3R-tantalum disulfide, isolated sheet, 1L / LDA / calculated bandgap energy: 0.00 eV
Al6PSb3As2 (Pm, #6) / HSE06@PBE / calculated bandgap energy: 1.27 eV